Relaxed structures from a DFT study of Ge on Ir's site at the 1/2⟨110⟩ 60° dislocation in Ir (Fm-3m)

They can include metastable forms and reference structures, such as a clean host or a free molecule. Learned potentials proposed many of the starting structures, and made any amorphous part.

The defect in the dipole's cell (GeIr629), relaxed in PBEsol with the first 417 atoms held:
630
Lattice="41.2196 0 -0.6772 1.2199 26.5685 0.7014 0 0 8.1259" pbc="T T T"
Ir 34.02 0.874 -0.262
Ir 29.19 1.041 -0.292
Ir 24.336 1.26 -0.314
Ir 38.848 0.854 -0.192
Ir 35.643 3.057 -0.193
Ir 30.854 3.17 -0.224
Ir 26.027 3.374 -0.24
Ir 32.51 5.323 -0.163
Ir 27.737 5.492 -0.171
Ir 22.82 5.698 -0.175
Ir 40.429 3.069 -0.131
Ir 37.247 5.254 -0.142
Ir 24.94 7.872 -0.109
Ir 20.484 8.04 -0.073
Ir 26.536 10.019 -0.053
Ir 16.011 7.983 0.024
Ir 21.998 10.23 -0.01
Ir 23.564 12.403 0.025
Ir 17.475 10.246 0.074
Ir 19.005 12.484 0.07
Ir 15.953 14.682 0.139
Ir 20.551 14.695 0.09
Ir 22.118 16.889 0.12
Ir 12.946 10.178 0.213
Ir 14.444 12.432 0.158
Ir 11.351 14.57 0.23
Ir 23.715 19.074 0.159
Ir 25.382 21.24 0.206
Ir 11.497 7.925 0.259
Ir 9.859 12.287 0.304
Ir 27.056 23.379 0.269
Ir 28.732 25.497 0.338
Ir 23.893 25.694 0.313
Ir 8.376 9.992 0.387
Ir 5.27 12.09 0.448
Ir 6.76 14.384 0.36
Ir 2.274 7.549 0.544
Ir 6.922 7.704 0.468
Ir 3.773 9.811 0.503
Ir 2.463 0.949 0.604
Ir 3.997 3.19 0.607
Ir 0.762 5.301 0.563
Ir 5.506 5.436 0.586
Ir 7.292 1.122 0.678
Ir 8.803 3.365 0.669
Ir 10.305 5.602 0.677
Ir 12.145 1.304 0.775
Ir 17.028 1.386 0.948
Ir 13.699 3.519 0.879
Ir 21.9 1.357 1.022
Ir 18.641 3.585 1.041
Ir 36.431 0.846 1.119
Ir 31.609 0.943 1.074
Ir 26.766 1.15 1.052
Ir 33.252 3.097 1.143
Ir 28.447 3.265 1.122
Ir 23.597 3.489 1.104
Ir 15.245 5.711 1.092
Ir 38.034 3.048 1.187
Ir 34.88 5.274 1.2
Ir 39.614 5.263 1.228
Ir 30.131 5.398 1.186
Ir 25.317 5.599 1.183
Ir 20.22 5.746 1.175
Ir 27.206 7.746 1.238
Ir 18.258 8.008 1.315
Ir 22.705 7.995 1.259
Ir 24.265 10.141 1.319
Ir 2.131 25.277 1.271
Ir 19.733 10.259 1.379
Ir 21.284 12.469 1.398
Ir 22.851 14.649 1.43
Ir 5.482 23.209 1.39
Ir 6.988 25.452 1.382
Ir 13.752 7.978 1.495
Ir 15.216 10.219 1.49
Ir 16.726 12.467 1.462
Ir 13.652 14.636 1.533
Ir 18.251 14.704 1.465
Ir 24.428 16.827 1.468
Ir 15.171 16.891 1.512
Ir 19.802 16.921 1.481
Ir 12.038 19.034 1.535
Ir 16.707 19.131 1.51
Ir 21.382 19.122 1.511
Ir 8.789 21.141 1.481
Ir 13.537 21.285 1.504
Ir 18.272 21.353 1.531
Ir 10.291 23.387 1.456
Ir 15.081 23.522 1.514
Ir 11.82 25.629 1.454
Ir 12.154 12.372 1.579
Ir 9.054 14.484 1.645
Ir 10.546 16.768 1.584
Ir 7.398 18.868 1.626
Ir 23.007 21.306 1.554
Ir 24.653 23.467 1.613
Ir 19.867 23.557 1.579
Ir 16.652 25.742 1.564
Ir 21.483 25.749 1.647
Ir 9.222 7.81 1.74
Ir 10.664 10.097 1.656
Ir 7.565 12.187 1.735
Ir 5.95 16.577 1.71
Ir 26.309 25.604 1.682
Ir 6.079 9.893 1.807
Ir 0.049 0.886 1.904
Ir 1.602 3.119 1.934
Ir 3.131 5.362 1.928
Ir 4.603 7.618 1.871
Ir 4.875 1.031 1.997
Ir 6.399 3.274 1.99
Ir 7.892 5.521 1.958
Ir 9.719 1.218 2.072
Ir 11.224 3.461 2.081
Ir 14.583 1.353 2.225
Ir 19.468 1.397 2.347
Ir 16.165 3.555 2.34
Ir 12.782 5.647 2.277
Ir 34.02 0.874 2.447
Ir 29.19 1.041 2.416
Ir 24.336 1.26 2.395
Ir 21.138 3.581 2.435
Ir 38.848 0.854 2.517
Ir 35.643 3.057 2.515
Ir 30.854 3.17 2.485
Ir 26.027 3.374 2.469
Ir 32.51 5.323 2.546
Ir 27.737 5.492 2.538
Ir 17.706 5.741 2.507
Ir 22.82 5.698 2.534
Ir 40.429 3.069 2.577
Ir 37.247 5.254 2.567
Ir 24.94 7.872 2.6
Ir 20.484 8.04 2.636
Ir 16.011 7.983 2.732
Ir 26.536 10.019 2.656
Ir 21.998 10.23 2.698
Ir 23.564 12.403 2.733
Ir 4.559 25.355 2.693
Ir 17.475 10.246 2.783
Ir 19.005 12.484 2.778
Ir 15.953 14.682 2.848
Ir 20.551 14.695 2.799
Ir 17.486 16.921 2.847
Ir 22.118 16.889 2.828
Ir 6.395 21.055 2.807
Ir 11.166 21.22 2.848
Ir 7.888 23.301 2.78
Ir 12.688 23.464 2.837
Ir 9.407 25.544 2.772
Ir 12.946 10.178 2.922
Ir 14.444 12.432 2.867
Ir 11.351 14.57 2.938
Ir 12.857 16.839 2.896
Ir 9.711 18.96 2.923
Ir 14.371 19.093 2.871
Ir 19.045 19.142 2.863
Ir 23.715 19.074 2.867
Ir 25.382 21.24 2.915
Ir 15.905 21.333 2.87
Ir 20.639 21.343 2.898
Ir 17.475 23.554 2.904
Ir 14.233 25.7 2.857
Ir 11.497 7.925 2.968
Ir 9.859 12.287 3.013
Ir 8.244 16.68 2.993
Ir 27.056 23.379 2.977
Ir 22.258 23.529 2.953
Ir 28.732 25.497 3.046
Ir 23.893 25.694 3.022
Ir 19.07 25.762 2.969
Ir 8.376 9.992 3.096
Ir 6.76 14.384 3.069
Ir 6.922 7.704 3.177
Ir 3.773 9.811 3.212
Ir 5.27 12.09 3.156
Ir 2.463 0.949 3.312
Ir 3.997 3.19 3.316
Ir 0.762 5.301 3.272
Ir 5.506 5.436 3.295
Ir 2.274 7.549 3.253
Ir 7.292 1.122 3.386
Ir 8.803 3.365 3.377
Ir 10.305 5.602 3.386
Ir 12.145 1.304 3.484
Ir 13.699 3.519 3.587
Ir 17.028 1.386 3.657
Ir 21.9 1.357 3.731
Ir 18.641 3.585 3.749
Ir 36.431 0.846 3.828
Ir 31.609 0.943 3.783
Ir 26.766 1.15 3.761
Ir 28.447 3.265 3.831
Ir 23.597 3.489 3.813
Ir 15.245 5.711 3.801
Ir 38.034 3.048 3.895
Ir 33.252 3.097 3.852
Ir 34.88 5.274 3.908
Ir 39.614 5.263 3.937
Ir 30.131 5.398 3.894
Ir 25.317 5.599 3.892
Ir 20.22 5.746 3.883
Ir 27.206 7.746 3.947
Ir 18.258 8.008 4.023
Ir 22.705 7.995 3.968
Ir 24.265 10.141 4.028
Ir 2.131 25.277 3.98
Ir 19.733 10.259 4.088
Ir 21.284 12.469 4.106
Ir 22.851 14.649 4.139
Ir 5.482 23.209 4.098
Ir 6.988 25.452 4.091
Ir 13.752 7.978 4.203
Ir 15.216 10.219 4.199
Ir 16.726 12.467 4.17
Ir 13.652 14.636 4.241
Ir 18.251 14.704 4.174
Ir 24.428 16.827 4.177
Ir 15.171 16.891 4.221
Ir 19.802 16.921 4.19
Ir 12.038 19.034 4.244
Ir 16.707 19.132 4.218
Ir 21.382 19.122 4.219
Ir 8.789 21.141 4.19
Ir 13.537 21.285 4.213
Ir 18.272 21.353 4.239
Ir 10.291 23.387 4.164
Ir 15.081 23.522 4.222
Ir 11.82 25.629 4.163
Ir 12.154 12.372 4.288
Ir 10.546 16.768 4.292
Ir 7.398 18.868 4.335
Ir 23.007 21.306 4.263
Ir 24.653 23.467 4.322
Ir 19.867 23.557 4.287
Ir 16.652 25.742 4.273
Ir 9.222 7.81 4.449
Ir 10.664 10.097 4.365
Ir 7.565 12.187 4.444
Ir 9.054 14.484 4.353
Ir 5.95 16.577 4.419
Ir 26.309 25.604 4.39
Ir 21.483 25.749 4.355
Ir 6.079 9.893 4.516
Ir 0.049 0.886 4.613
Ir 1.602 3.119 4.642
Ir 3.131 5.362 4.637
Ir 4.603 7.618 4.579
Ir 4.875 1.031 4.705
Ir 6.399 3.274 4.699
Ir 7.892 5.521 4.667
Ir 9.719 1.218 4.78
Ir 11.224 3.461 4.79
Ir 14.583 1.353 4.933
Ir 16.165 3.555 5.048
Ir 12.782 5.647 4.985
Ir 29.19 1.041 5.125
Ir 24.336 1.26 5.103
Ir 19.468 1.397 5.056
Ir 21.138 3.581 5.144
Ir 34.02 0.874 5.156
Ir 38.848 0.854 5.226
Ir 35.643 3.057 5.224
Ir 30.854 3.17 5.194
Ir 26.027 3.374 5.178
Ir 27.737 5.492 5.246
Ir 17.706 5.741 5.216
Ir 22.82 5.698 5.243
Ir 40.429 3.069 5.286
Ir 32.51 5.323 5.254
Ir 37.247 5.254 5.275
Ir 24.94 7.872 5.308
Ir 20.484 8.04 5.344
Ir 16.011 7.983 5.441
Ir 26.536 10.019 5.365
Ir 21.998 10.23 5.407
Ir 23.564 12.403 5.442
Ir 4.559 25.355 5.402
Ir 17.475 10.246 5.492
Ir 19.005 12.484 5.487
Ir 20.551 14.695 5.508
Ir 22.118 16.889 5.537
Ir 6.395 21.055 5.516
Ir 7.888 23.301 5.489
Ir 12.688 23.464 5.546
Ir 9.407 25.544 5.481
Ir 12.946 10.178 5.63
Ir 14.444 12.432 5.576
Ir 11.351 14.57 5.647
Ir 15.953 14.682 5.556
Ir 12.857 16.839 5.605
Ir 17.486 16.921 5.556
Ir 9.711 18.96 5.631
Ir 14.371 19.093 5.58
Ir 19.045 19.142 5.572
Ir 23.715 19.074 5.576
Ir 11.166 21.22 5.557
Ir 25.382 21.24 5.623
Ir 15.905 21.333 5.579
Ir 20.639 21.343 5.607
Ir 17.475 23.554 5.613
Ir 14.233 25.7 5.565
Ir 11.497 7.925 5.676
Ir 9.859 12.287 5.722
Ir 8.244 16.68 5.702
Ir 27.056 23.379 5.686
Ir 22.258 23.529 5.662
Ir 23.893 25.694 5.73
Ir 19.07 25.762 5.678
Ir 8.376 9.992 5.804
Ir 6.76 14.384 5.778
Ir 28.732 25.497 5.755
Ir 6.922 7.704 5.885
Ir 3.773 9.811 5.921
Ir 5.27 12.09 5.865
Ir 2.463 0.949 6.021
Ir 3.997 3.19 6.024
Ir 0.762 5.301 5.981
Ir 5.506 5.436 6.003
Ir 2.274 7.549 5.961
Ir 7.292 1.122 6.095
Ir 8.803 3.365 6.086
Ir 10.305 5.602 6.094
Ir 12.145 1.304 6.192
Ir 13.699 3.519 6.296
Ir 17.028 1.386 6.366
Ir 21.9 1.357 6.439
Ir 36.431 0.846 6.537
Ir 31.609 0.943 6.492
Ir 26.766 1.15 6.47
Ir 28.447 3.265 6.539
Ir 23.597 3.489 6.521
Ir 18.641 3.585 6.458
Ir 15.245 5.711 6.509
Ir 38.034 3.048 6.604
Ir 33.252 3.097 6.561
Ir 34.88 5.274 6.617
Ir 39.614 5.263 6.645
Ir 30.131 5.398 6.603
Ir 25.317 5.599 6.6
Ir 20.22 5.746 6.592
Ir 27.206 7.746 6.655
Ir 18.258 8.008 6.732
Ir 22.705 7.995 6.677
Ir 24.265 10.141 6.737
Ir 2.131 25.277 6.689
Ir 19.733 10.259 6.796
Ir 21.284 12.469 6.815
Ir 22.851 14.649 6.848
Ir 5.482 23.209 6.807
Ir 6.988 25.452 6.799
Ir 13.752 7.978 6.912
Ir 15.216 10.219 6.908
Ir 16.726 12.467 6.879
Ir 18.251 14.704 6.882
Ir 24.428 16.827 6.886
Ir 15.171 16.891 6.929
Ir 19.802 16.921 6.899
Ir 16.707 19.132 6.927
Ir 21.382 19.122 6.928
Ir 8.789 21.141 6.899
Ir 13.537 21.285 6.922
Ir 18.272 21.353 6.948
Ir 10.291 23.387 6.873
Ir 15.081 23.522 6.931
Ir 11.82 25.629 6.871
Ir 12.154 12.372 6.997
Ir 13.652 14.636 6.95
Ir 10.546 16.768 7.001
Ir 7.398 18.868 7.043
Ir 12.038 19.034 6.952
Ir 23.007 21.306 6.971
Ir 24.653 23.467 7.03
Ir 19.867 23.557 6.996
Ir 16.652 25.742 6.982
Ir 10.664 10.097 7.074
Ir 9.054 14.484 7.062
Ir 5.95 16.577 7.128
Ir 26.309 25.604 7.099
Ir 21.483 25.749 7.064
Ir 9.222 7.81 7.158
Ir 6.079 9.893 7.224
Ir 7.565 12.187 7.153
Ir 0.049 0.886 7.322
Ir 3.131 5.362 7.346
Ir 4.603 7.618 7.288
Ir 4.875 1.031 7.414
Ir 1.602 3.119 7.351
Ir 6.399 3.274 7.407
Ir 7.892 5.521 7.376
Ir 9.719 1.218 7.489
Ir 11.224 3.461 7.498
Ir 14.583 1.353 7.642
Ir 12.782 5.647 7.694
Ir 19.468 1.397 7.765
Ir 16.165 3.555 7.757
Ir 21.138 3.581 7.852
Ir 17.706 5.741 7.925
Ir 4.559 25.355 8.11
Ir 6.395 21.055 8.225
Ir 7.888 23.301 8.198
Ir 9.407 25.544 8.19
Ir 12.857 16.839 8.313
Ir 17.486 16.921 8.265
Ir 9.711 18.96 8.34
Ir 14.371 19.093 8.289
Ir 19.045 19.142 8.28
Ir 11.166 21.22 8.266
Ir 15.905 21.333 8.287
Ir 20.639 21.343 8.316
Ir 12.688 23.464 8.254
Ir 17.475 23.554 8.321
Ir 14.233 25.7 8.274
Ir 8.244 16.68 8.411
Ir 22.258 23.529 8.371
Ir 19.07 25.762 8.387
Ir 34.147 7.498 -0.119
Ir 38.822 7.467 -0.116
Ir 29.502 7.642 -0.119
Ir 35.733 9.693 -0.086
Ir 40.367 9.702 -0.112
Ir 31.117 9.815 -0.073
Ir 37.291 11.898 -0.067
Ir 38.816 14.136 -0.057
Ir 40.333 16.38 -0.076
Ir 41.802 18.627 -0.056
Ir 32.691 11.975 -0.034
Ir 28.118 12.182 -0.007
Ir 34.268 14.144 -0.001
Ir 29.711 14.35 0.036
Ge 35.823 16.352 0.025
Ir 25.146 14.571 0.064
Ir 31.291 16.506 0.084
Ir 26.729 16.74 0.108
Ir 32.867 18.644 0.143
Ir 37.313 18.607 0.097
Ir 28.342 18.902 0.159
Ir 35.234 20.878 0.219
Ir 30.179 21.047 0.212
Ir 40.237 20.885 0.268
Ir 36.835 23.021 0.341
Ir 31.898 23.158 0.288
Ir 3.662 16.477 0.446
Ir 38.465 25.215 0.426
Ir 33.594 25.282 0.366
Ir 2.169 14.211 0.515
Ir 41.781 23.074 0.464
Ir 0.67 11.953 0.552
Ir 36.484 7.468 1.238
Ir 41.159 7.496 1.234
Ir 31.817 7.557 1.234
Ir 33.42 9.732 1.276
Ir 38.052 9.678 1.256
Ir 28.818 9.904 1.288
Ir 34.992 11.921 1.307
Ir 39.588 11.914 1.262
Ir 30.401 12.074 1.335
Ir 36.541 14.122 1.324
Ir 41.099 14.162 1.253
Ir 38.054 16.357 1.319
Ir 3.972 20.985 1.344
Ir 25.841 12.299 1.363
Ir 31.987 14.239 1.374
Ir 27.431 14.465 1.405
Ir 33.568 16.406 1.414
Ir 39.549 18.621 1.398
Ir 29.013 16.631 1.452
Ir 35.074 18.614 1.502
Ir 30.619 18.783 1.509
Ir 26.037 19 1.514
Ir 32.643 20.935 1.569
Ir 37.773 20.862 1.591
Ir 27.77 21.151 1.566
Ir 29.472 23.273 1.632
Ir 39.319 23.042 1.739
Ir 34.34 23.055 1.66
Ir 36.028 25.22 1.744
Ir 31.16 25.386 1.704
Ir 4.465 14.287 1.794
Ir 40.909 25.242 1.845
Ir 1.461 9.747 1.894
Ir 2.971 12.011 1.859
Ir 1.384 16.411 1.884
Ir 2.837 18.654 1.851
Ir 1.476 20.936 2.419
Ir 34.147 7.498 2.59
Ir 38.822 7.468 2.594
Ir 29.502 7.641 2.589
Ir 35.732 9.688 2.622
Ir 40.367 9.701 2.596
Ir 31.113 9.809 2.636
Ir 37.293 11.894 2.64
Ir 40.333 16.378 2.624
Ir 32.694 11.983 2.674
Ir 28.118 12.181 2.702
Ir 38.818 14.135 2.652
Ir 34.268 14.161 2.709
Ir 29.709 14.348 2.744
Ir 35.816 16.359 2.742
Ir 41.805 18.63 2.652
Ir 3.045 23.114 2.666
Ir 25.147 14.571 2.773
Ir 31.286 16.509 2.79
Ir 26.73 16.74 2.819
Ir 37.306 18.573 2.791
Ir 32.853 18.645 2.86
Ir 28.341 18.902 2.868
Ir 35.238 20.895 2.939
Ir 30.179 21.047 2.921
Ir 40.237 20.88 2.98
Ir 31.898 23.158 2.997
Ir 5.105 18.754 3.079
Ir 36.841 23.026 3.051
Ir 38.465 25.216 3.135
Ir 33.594 25.282 3.074
Ir 2.171 14.212 3.223
Ir 3.66 16.477 3.155
Ir 41.777 23.073 3.172
Ir 0.67 11.952 3.259
Ir 36.484 7.467 3.946
Ir 41.159 7.497 3.943
Ir 31.818 7.557 3.943
Ir 33.42 9.736 3.984
Ir 38.048 9.692 3.965
Ir 28.818 9.905 3.998
Ir 34.993 11.924 4.014
Ir 39.593 11.915 3.97
Ir 30.402 12.074 4.043
Ir 36.546 14.124 4.038
Ir 41.102 14.156 3.959
Ir 38.079 16.352 4.044
Ir 25.841 12.3 4.071
Ir 31.987 14.242 4.084
Ir 27.432 14.467 4.115
Ir 33.557 16.409 4.124
Ir 39.546 18.612 4.105
Ir 3.972 20.983 4.054
Ir 29.03 16.629 4.162
Ir 35.083 18.587 4.187
Ir 30.616 18.788 4.221
Ir 26.037 19.001 4.223
Ir 32.65 20.94 4.278
Ir 37.765 20.858 4.294
Ir 27.771 21.152 4.274
Ir 29.471 23.273 4.341
Ir 39.316 23.041 4.448
Ir 34.35 23.053 4.369
Ir 31.159 25.386 4.412
Ir 4.465 14.287 4.502
Ir 36.027 25.221 4.454
Ir 1.461 9.748 4.603
Ir 2.972 12.011 4.568
Ir 1.367 16.411 4.595
Ir 2.838 18.651 4.559
Ir 40.906 25.241 4.553
Ir 1.477 20.936 5.127
Ir 34.148 7.498 5.298
Ir 38.821 7.469 5.299
Ir 29.501 7.641 5.297
Ir 35.733 9.688 5.331
Ir 40.367 9.702 5.304
Ir 31.113 9.809 5.343
Ir 37.296 11.887 5.343
Ir 40.34 16.377 5.34
Ir 32.693 11.983 5.385
Ir 28.118 12.182 5.411
Ir 38.824 14.131 5.355
Ir 34.267 14.16 5.42
Ir 35.825 16.351 5.435
Ir 41.802 18.631 5.364
Ir 3.047 23.114 5.375
Ir 29.709 14.348 5.455
Ir 25.146 14.571 5.482
Ir 31.292 16.509 5.508
Ir 26.73 16.74 5.524
Ir 37.303 18.58 5.52
Ir 32.867 18.645 5.561
Ir 28.339 18.902 5.578
Ir 35.213 20.882 5.648
Ir 30.179 21.047 5.63
Ir 40.237 20.883 5.687
Ir 31.899 23.158 5.704
Ir 5.104 18.754 5.788
Ir 36.83 23.02 5.756
Ir 38.459 25.213 5.844
Ir 33.594 25.283 5.783
Ir 2.17 14.211 5.932
Ir 3.66 16.476 5.86
Ir 41.78 23.074 5.881
Ir 0.67 11.952 5.97
Ir 36.484 7.468 6.655
Ir 41.159 7.496 6.651
Ir 31.817 7.556 6.651
Ir 33.42 9.732 6.691
Ir 38.051 9.678 6.676
Ir 28.818 9.904 6.707
Ir 34.993 11.919 6.723
Ir 39.589 11.914 6.681
Ir 30.4 12.073 6.75
Ir 36.551 14.098 6.729
Ir 41.099 14.161 6.67
Ir 25.841 12.299 6.78
Ir 31.988 14.237 6.794
Ir 27.431 14.466 6.823
Ir 33.573 16.398 6.847
Ir 38.068 16.351 6.754
Ir 39.546 18.619 6.814
Ir 3.973 20.984 6.762
Ir 29.013 16.632 6.871
Ir 35.094 18.572 6.916
Ir 30.622 18.783 6.926
Ir 26.036 19 6.932
Ir 32.645 20.937 6.986
Ir 37.769 20.869 6.996
Ir 27.771 21.152 6.983
Ir 29.472 23.273 7.049
Ir 34.338 23.055 7.08
Ir 31.16 25.386 7.121
Ir 4.464 14.287 7.211
Ir 39.321 23.044 7.157
Ir 36.026 25.219 7.163
Ir 1.461 9.747 7.311
Ir 2.971 12.011 7.276
Ir 1.384 16.411 7.304
Ir 2.838 18.653 7.267
Ir 40.909 25.242 7.261
Ir 1.478 20.935 7.836
Ir 3.047 23.114 8.083
Ir 5.104 18.754 8.496
